Calculated properties

Within DFT-r2SCAN, RhAl2 (Fm-3m) is found to have a formation energy of -0.7 eV per atom. Within DFT-r2SCAN, BaCaFeRuO6 (R3) is found to have a formation energy of -2.2 eV per atom.